Simulation summary

r²SCAN run on AuGa3 in Pm-3n, at 5 GPa (remark: doubtful) finished: density of states within about 0.2 eV of the Fermi level = 0.367 states/eV per atom
GGA-PBE run on ZnO, sheet finished: mean distance to the nearest neighbour = 2.015 Å, height between the outermost atoms = 0.000 Å, lattice constant a = 2.850 Å, mean distance from the Zn site to its 4 nearest neighbours = 2.015 Å